Calculated properties

compound & case & theory & remark & XPS chemical shift of Y 3d5/2 from the substrate component [eV] \\
\hline
fluorinated bixbyite-type Y$_{2}$O$_{3}$(111) with 3.1 F atoms/nm² in bridge sites & surface Y atom (bonded to 4 O and 2 F, and to Cl of the adsorbate; 0.9 Å below the adsorbate-free surface's top heavy atom) beside reacted SiMe3Cl (split into C3H9Si (on O) and Cl (on Y)), adsorbed at an areal density of 0.52/nm² & PBEsol ΔSCF on r²SCAN+rVV10 geometries & its lab check passed, but had no case like this; other products may be lower; less sure for a transition metal in a compound & 0.67 \\